Simulation summary

SF6 on clean NiSi(010) (Pnma setting, b the shortest axis), intact molecule, surface coverage 0.89 nm^-2 | r²SCAN+rVV10 (remark: the thin slab distorts; the surface is metastable, as it has a lower form; at best metastable, as a reacted form is lower in r2SCAN+rVV10) | net Bader charge on the adsorbate: -0.06 e | work function change on adsorption: -0.13 eV
Mo(NMe2)4 adsorbed on hydroxylated α-Al2O3(0001), with 15.3 bridging OH per nm², intact molecule, surface coverage 0.73 nm^-2 | r²SCAN+rVV10 | net Bader charge on the adsorbate: 0.01 e | vacuum level shift on adsorption: -0.05 eV
octafluorocyclobutane adsorbed on hydroxylated anatase TiO2(001), with 4.7 terminal OH per nm², intact molecule, surface coverage 0.78 nm^-2 | r²SCAN+rVV10 (remark: the real surface's reconstruction is left out) | net Bader charge on the adsorbate: -0.03 e | vacuum level shift on adsorption: -0.07 eV
Ni(CH3N(CH3)CH2C(CH3)O) adsorbed on Ni-terminated δ-Ni2Si(100) (axes b < a < c) | rev-vdW-DF2 | net Bader charge on the adsorbate: -0.10 e | work function change on adsorption (one adsorbate per 1.05 nm²): -0.92 eV | highest harmonic wavenumber of the adsorbate: 3044 cm-1
In(CH3)3/Cu(111) (clean surface), intact molecule, surface coverage 1.14 nm^-2 | r²SCAN+rVV10 (remark: at best metastable, as a reacted form is lower in r2SCAN+rVV10) | net Bader charge on the adsorbate: -0.12 e | work function change on adsorption: -0.19 eV
CHCH2OH on Ir(111) | rev-vdW-DF2 | net Bader charge on the adsorbate: -0.15 e | work function change on adsorption (one adsorbate per 1.03 nm²): -0.86 eV | highest harmonic wavenumber of the adsorbate: 3480 cm-1
atomic Si adsorbed on Si-terminated CoSi2(111) precovered with 16.1 Si per nm², surface cell area 1.49 nm² | rev-vdW-DF2 | net Bader charge on the adsorbate: 0.25 e | work function change on adsorption: -0.24 eV | highest harmonic wavenumber of the adsorbate: 243 cm-1
iPrOH adsorbed on bare Cu2O(111), intact molecule, surface coverage 0.81 nm^-2 | r²SCAN+rVV10 | net Bader charge on the adsorbate: 0.06 e | vacuum level shift on adsorption: -0.79 eV
SiH2Cl2 adsorbed on bare GaAs(110), coverage 0.74 per nm², intact | r²SCAN+rVV10 (remark: at best metastable, as a reacted form is lower in r2SCAN+rVV10) | net Bader charge on the adsorbate: -0.03 e | vacuum level shift on adsorption: -0.14 eV
Rh(CO) on Rh(111) with 7.9 preadsorbed O atoms per nm², surface cell area 1.01 nm² | rev-vdW-DF2 (remark: the layer rearranges into a higher form than its reference, and a lower one may exist; the search may have missed a lower arrangement of the layer) | net Bader charge on the adsorbate: 0.34 e | work function change on adsorption: -0.38 eV | highest harmonic wavenumber of the adsorbate: 1997 cm-1
CCC(C)O on Mo(110) | rev-vdW-DF2 | net Bader charge on the adsorbate: -2.64 e | work function change on adsorption (one adsorbate per 1.12 nm²): 0.18 eV | highest harmonic wavenumber of the adsorbate: 1229 cm-1
surface-bound Ti(CH3)Cl2 on silicon-terminated C54-TiSi2(111) | rev-vdW-DF2 (remark: a pose that displaces a surface atom is lower) | net Bader charge on the adsorbate: -0.44 e | work function change on adsorption (one adsorbate per 1.36 nm²): 0.22 eV | highest harmonic wavenumber of the adsorbate: 2979 cm-1
Hf(N(CH3)2)(NH3)* on Hf/N-terminated HfN(100) | rev-vdW-DF2 (remark: the program warned about an electronic state) | net Bader charge on the adsorbate: 0.08 e | work function change on adsorption (one adsorbate per 1.03 nm²): -0.78 eV | highest harmonic wavenumber of the adsorbate: 3370 cm-1
AlMe2Cl adsorbed on amorphous Si3N4 with 4.3 NH2 and 4.3 NH per nm², intact molecule, surface coverage 0.86 nm^-2 | r²SCAN+rVV10 (remark: one small patch, and a learned potential made the glass; the surface is metastable, as it has a lower form) | net Bader charge on the adsorbate: -0.01 e | vacuum level shift on adsorption: 1.11 eV
N2H4 adsorbed on NH-precovered Ru(0001) with 5.9 NH per nm², surface cell area 1.02 nm² | rev-vdW-DF2 | net Bader charge on the adsorbate: 0.13 e | work function change on adsorption: -0.88 eV | highest harmonic wavenumber of the adsorbate: 3341 cm-1
SiH2(NMe2)2 adsorbed on bare Co(0001), intact molecule, surface coverage 1.19 nm^-2 | r²SCAN+rVV10 (remark: at best metastable, as a reacted form is lower in r2SCAN+rVV10) | net Bader charge on the adsorbate: -0.09 e | work function change on adsorption: -1.41 eV | magnitude of the adsorbate's Hirshfeld spin moment: 0.07 μB